When defect chalcopyrite ZnGa2S4 (uniaxial strain ε = +1% along [100]) is calculated with PBEsol, the me* is 0.22 m_0.
When Ba2ScTaO6 (P4/mmm) is calculated with PBE (remark: doubtful), the me* is 0.45 m_0.
We ran LDA on Mg2Sb2O5 (P-3m1) and found that its me* is 0.36 m_0.
When Ag2TaNbS6 (Pmc21) is calculated with PBE (remark: doubtful), the me* is 1.56 m_0.
We ran PBE on Pb3Ti2SnO9 (Pm) (uniaxial [010] strain of +1.6%, laterally clamped) and found that its me* is 1.47 m_0.
We ran rSCAN on Cu2In2SSe3 (C2) (remark: doubtful: the gap is so narrow that the bands may be inverted) and found that its me* is 0.04 m_0.
When Zn4Te3S (P-43m) (ε_biax = -1.6% in the (001) plane) is calculated with rSCAN, the me* is 0.26 m_0.
We ran PBE on KInTe2 (I4/mcm) (+4.5% biaxial (110) strain at constant perpendicular cell length) and found that its me* is 0.37 m_0.